B3PW91 run on B5N3PAs (space group Imm2), +4.5% biaxial strain in the (100) plane, other dimensions held finished: calculated E_gap = 1.6 eV
DFT-r2SCAN run on ordered Sr0.5Ca0.5O (space group I4_1/amd, tetragonal), ε_[110] = -1.5%, uniaxial finished: average volume per atom = 15 Å³/atom